DFT results

## gaseous HCOF, name: formyl fluoride
B2GP-PLYP-D3(BJ)//ωB97X-D3(BJ) results
remark: not checked against measurements; the ion is at best metastable
adiabatic electron affinity: -0.62 eV
anion vertical detachment energy: 0.71 eV

## gaseous SiEtCl, name: chloro(ethyl)silicon
CCSD(T)//ωB97X-D3(BJ) results
adiabatic electron affinity: 0.89 eV

## gaseous NEtMe, name: ethylmethylaminyl radical
r2SCAN-D4//ωB97X-D3(BJ) results
remark: this method's mean absolute error is over its lab check's limit
adiabatic electron affinity: 0.50 eV

## gaseous InBr2(SMe2), name: dibromo(dimethyl sulfide)indium
ωB97M-V//ωB97X-D3(BJ) results
remark: not checked against measurements
adiabatic electron affinity: 2.88 eV

## gaseous SiCl(NHMe2), name: chloro(dimethylamine)silicon
ωB97M-V//ωB97X-D3(BJ) results
remark: not checked against measurements
adiabatic electron affinity (the anion is in loosely held pieces): 0.32 eV

## gaseous AsH2(NMe2), name: (dimethylamino)arsine
ωB97M-V//ωB97X-D3(BJ) results
remark: not checked against measurements; the ion is at best metastable
adiabatic electron affinity: -0.75 eV
anion vertical detachment energy: 0.43 eV

## gaseous CF3CF2CHF2, name: 1,1,1,2,2,3,3-heptafluoropropane
ωB97M-V//ωB97X-D3(BJ) results
remark: not checked against measurements; the ion is at best metastable
adiabatic electron affinity (the anion is much stretched): -0.19 eV
anion vertical detachment energy (the anion is much stretched): 3.32 eV

## gaseous BCl2(OH), name: dichloro(hydroxy)borane
CCSD(T)//ωB97X-D3(BJ) results
remark: not checked against measurements; the ion is at best metastable
adiabatic electron affinity: -0.28 eV
anion vertical detachment energy: 1.17 eV

## gaseous BH3(thf), name: trihydrido(tetrahydrofuran)boron
r2SCAN-D4//ωB97X-D3(BJ) results
remark: not checked against measurements; the ion is at best metastable; a dipole-bound anion wouldn't show in this basis
adiabatic electron affinity (the anion is in loosely held pieces): -0.29 eV

## gaseous GaBr2(CO), name: dibromo(carbonyl)gallium
ωB97M-V//ωB97X-D3(BJ) results
remark: not checked against measurements
adiabatic electron affinity (the anion is in loosely held pieces): 3.14 eV

## gaseous TiMe3, name: trimethyltitanium
PBE0-D3(BJ)//ωB97X-D3(BJ) results
remark: not checked against measurements; a ground state's spin is unsure
adiabatic electron affinity: 0.47 eV
anion vertical detachment energy: 0.80 eV

## gaseous Si(iPr)Cl3, name: trichloro(isopropyl)silane
PBE0-D3(BJ)//ωB97X-D3(BJ) results
remark: this method's mean absolute error is over its lab check's limit
adiabatic electron affinity: 0.37 eV

## gaseous BMe(NEt2), name: (diethylamido)(methyl)boron
B2GP-PLYP-D3(BJ)//ωB97X-D3(BJ) results
remark: not checked against measurements; more diffuse functions might bind the anion more; the ion is at best metastable
adiabatic electron affinity: -0.19 eV
anion vertical detachment energy: 0.04 eV

## gaseous C3F8, name: octafluoropropane
B2GP-PLYP-D3(BJ)//ωB97X-D3(BJ) results
remark: not checked against measurements; the ion is at best metastable
adiabatic electron affinity (the anion is much stretched): -0.11 eV
anion vertical detachment energy (the anion is much stretched): 3.02 eV

## gaseous SiHCl2I, name: dichloroiodosilane
r2SCAN-D4//ωB97X-D3(BJ) results
remark: not checked against measurements
adiabatic electron affinity: 1.13 eV
anion vertical detachment energy: 2.67 eV

## gaseous ReCl3, name: rhenium trichloride
ωB97M-V//ωB97X-D3(BJ) results
remark: not checked against measurements; a ground state's spin is unsure; the ion may have a lower form
adiabatic electron affinity: 2.51 eV
anion vertical detachment energy: 3.09 eV

## gaseous Y(MeCp)3, name: tris(methylcyclopentadienyl)yttrium
B2GP-PLYP-D3(BJ)//ωB97X-D3(BJ) results
remark: not checked against measurements; more diffuse functions might bind the anion more
adiabatic electron affinity: 0.25 eV
anion vertical detachment energy: 0.24 eV

## gaseous IrOBr, name: bromooxoiridium
CCSD(T)//ωB97X-D3(BJ) results
remark: not checked against measurements; spin-contaminated; a ground state's spin is unsure
adiabatic electron affinity: 2.64 eV

## gaseous CH2FCN, name: fluoroacetonitrile
B2GP-PLYP-D3(BJ)//ωB97X-D3(BJ) results
remark: not checked against measurements
adiabatic electron affinity (the anion is much stretched): 0.03 eV
anion vertical detachment energy (the anion is much stretched): 2.76 eV

## gaseous InMe3(NMe3), name: trimethyl(trimethylamine)indium
ωB97M-V//ωB97X-D3(BJ) results
remark: not checked against measurements; the ion is at best metastable; a dipole-bound anion wouldn't show in this basis
adiabatic electron affinity (the anion is in loosely held pieces): -0.48 eV

## gaseous SiH2(iPr), name: dihydrido(isopropyl)silicon
ωB97M-V//ωB97X-D3(BJ) results
adiabatic electron affinity: 1.32 eV

## gaseous c-C4F8O, name: octafluorotetrahydrofuran
ωB97M-V//ωB97X-D3(BJ) results
remark: not checked against measurements
adiabatic electron affinity (the anion is much stretched): 0.14 eV
anion vertical detachment energy (the anion is much stretched): 3.13 eV

## gaseous TiI2, name: titanium diiodide
ωB97M-V//ωB97X-D3(BJ) results
remark: not checked against measurements; a ground state's spin is unsure
adiabatic electron affinity: 1.67 eV

## gaseous MgMe2, name: dimethylmagnesium
ωB97M-V//ωB97X-D3(BJ) results
remark: not checked against measurements; the ion is at best metastable
adiabatic electron affinity: -0.05 eV
anion vertical detachment energy: 0.32 eV